compound  case  method  remark  log10 of the rate constant of crossing the barrier in s⁻¹ (from the adsorbed state, 400 °C)  log10 of the rate constant of crossing the barrier in s⁻¹ (from the adsorbed state, 600 °C)  log10 of the rate constant of crossing the barrier in s⁻¹ (from the adsorbed state, 800 °C)  log10 of the rate constant of crossing the barrier in s⁻¹ (from the adsorbed state, 1000 °C)
H-passivated Si(001)-(2×1) with nonrebonded SB step edges  reaction Cl(g) + H* → HCl(g) (abstraction by a radical) at a surface Si atom at a step's edge, 4.73 nm² cell  transition-state theory on rev-vdW-DF2//r2SCAN+rVV10  r2SCAN+rVV10 missed its lab check on barriers; a barrierless path may exist; an electron probably moves on adsorption; other bonds change too; the surface has already gained unpaired spins  7.9  9.4  10.3  10.9